First-principles data

At the MACE-MPA-0 (machine-learned potential) level, Au₂PdIn₃Sn₆ (space group Cm, no. 8) shows a lowest q = 0 optical phonon frequency ν_opt (minus sign if imaginary) of 17.23 cm⁻¹.
At the GGA-PBEsol level, Cd2SSe (space group P-6m2) (-1.2% biaxial strain in the (0001) plane) shows a lowest q = 0 optical phonon frequency ν_opt (minus sign if imaginary) of 62.94 cm⁻¹.
According to EAM (force field), Co₂PdNi (space group P6̄m2, no. 187) has a lowest q = 0 optical phonon frequency ν_opt (minus sign if imaginary) of 79.46 cm⁻¹.
At the PET-OMat-S (machine-learned potential) level, CuPbP₂ (space group I4̄2d, no. 122) shows a lowest q = 0 optical phonon frequency ν_opt (minus sign if imaginary) of 62.56 cm⁻¹.